We ran ωB97X-D3(BJ) on gaseous CaBr⁻ (singlet, anion of: calcium monobromide) and found that its interatomic distance d(Ca-Br) is 2.676 Å.